Simulation summary

According to r2SCAN, SnRh₂Sb (Pmn2₁) has a DOS at the Fermi level of 0.17 per eV per atom.
According to r2SCAN, SrPdGa (P-6m2) has a DOS at the Fermi level of 0.70 per eV per atom.
According to r2SCAN, Ni₁₃Tm₃B₂ (P6/mmm) has a DOS at the Fermi level of 0.49 per eV per atom.
At the r2SCAN level, ScAuGaAl (Pmmm) shows a DOS at the Fermi level of 0.36 per eV per atom.